Formula & System & Theory & Remark & Infrared intensity I$_⊥$ (per cell, field perpendicular to the surface plane) [km/mol] \\
\hline
α-cristobalite SiO2(101) with 4.9 single silanols per nm² & band of the Hf-O stretch of OH bonded to Hf and O (mixed with the skeletal bend at O bonded to Hf and O; one mode per cell) at the reacting site after the step O-HfCl3* + H2O2 → O-HfCl2(OOH)* + HCl (earlier: HfCl4 binds at O-H and loses Cl as HCl), 1.6 nm² cell & DFT (PBEsol) & not checked against measurements; the product may have lower forms; less sure, as it couples to atoms that were held & 3.2 \\